First-principles data

formula  symmetry  case  method  density of states within about 0.4 eV of the Fermi level [states/eV per atom]
Ca1 Ir2 Nb2  I4/mmm, #139  -  r2SCAN+D3(BJ)-ATM+SOC  0.493
Au4 Cu3 Ni1 Sn4  Pmmm, #47  Sn_Cu^0 center (site 3 of 3), 24-atom simulation cell  GGA-PBEsol  0.377